formula  symmetry  functional  remark  formation energy [eV per atom]
O2PbSnSr6  No. 123  DFT (r2SCAN)  doubtful: it includes the strain energy of another functional's geometry  -1.66
MoS4Te4W3  No. 6  r2SCAN+D3(BJ)  -  -0.50
LaO8Ta2Y  No. 3  DFT (PBE)  doubtful: it includes the strain energy of another functional's geometry  -3.40
AlGaIn4N10Y4  No. 6  PET-MAD-S 1.6 (machine-learned potential)  -  -0.87